First-principles data

Hf2CrRh (P4/mmm)
functional: r²SCAN
colour parameter L*: 75
redness (a*): 2
CIELAB b*: 2
colour coordinate C* (CIELAB): 3

CuMnLa2N (P4/mmm)
functional: r²SCAN
colour parameter L*: 74
redness (a*): 1
CIELAB b*: 2
colour coordinate C* (CIELAB): 2

Al4AgPd3Ca2 (P-4m2)
functional: r²SCAN
colour parameter L*: 88
redness (a*): -2
CIELAB b*: 5
colour coordinate C* (CIELAB): 5

Al2ZnCu4Ti (I4_1/amd)
functional: r²SCAN
colour parameter L*: 79
redness (a*): 1
CIELAB b*: -1
colour coordinate C* (CIELAB): 1

NiCaSi (P2_13)
functional: r²SCAN
colour parameter L*: 80
redness (a*): -1
CIELAB b*: 0.00
colour coordinate C* (CIELAB): 2

Ag9GaAl2 (P4/mmm)
functional: r²SCAN
colour parameter L*: 91
redness (a*): -1
CIELAB b*: 8
colour coordinate C* (CIELAB): 8

Ga4AuIr3Y2 (P-4m2)
functional: r²SCAN
colour parameter L*: 77
redness (a*): 3
CIELAB b*: -3
colour coordinate C* (CIELAB): 4

VRuIrAl (F-43m)
functional: r²SCAN
colour parameter L*: 80
redness (a*): 0.00
CIELAB b*: 1
colour coordinate C* (CIELAB): 1